{"formula": "InGaZnO4 (amorphous)", "case": "Zn atom (bonded to 4 O; 3.99 Å from the defect) at an O vacancy holding one H (charge +1; as H on metal; the missing O was bonded to 3 In and 1 Zn; nearest metals Zn at 2.1 Å, In at 2.1 Å, In at 2.6 Å, In at 2.8 Å and Ga at 3.0 Å)", "xc": "r²SCAN", "remark": "such values missed their lab check; a learned potential made the glass; the structure isn't a minimum in HSE06; the sign means little, as η is near 1", "⁶⁷Zn NMR quadrupolar coupling parameter C_Q [MHz]": -25.6, "electric field gradient asymmetry parameter": 0.99}